optB88-vdW run on rock-salt MgSe, P_Mg, 1 of 16 replaced (remark: doubtful: it includes the strain energy of another functional's geometry) finished: substitution energy = 4.56 eV
DFT-LDA run on SrScCuTe3(010) in P2_1/m, d_slab = 4.2 Å finished: electron affinity = 3.69 eV